Calculated properties

BLYP predicts that WMoTe4 (#8) (remark: doubtful: it includes the strain energy of another functional's geometry) has a heat of formation of 0.04 eV atom⁻¹.

rev-vdW-DF2 gives a sheet of α-GeSe (Pnma) (3 layers) (remark: doubtful) a cleavage energy Ecl of 0.46 J/m2.

rev-vdW-DF2 predicts that the H_{i}^{0} defect in AgAl (#156) (periodic cell with 32 atoms) has an average DOS within approximately ±0.4 eV of the Fermi level of 0.327 states/eV per atom.

optB88-vdW gives the (100) surface of Nb2Mo3 (C2/m) (13.0 Å film) a vacuum work function of 4.33 eV.